Simulation summary

SnGeSi2O8 in P1 / PBEsol / conduction-band effective mass: 0.62 m₀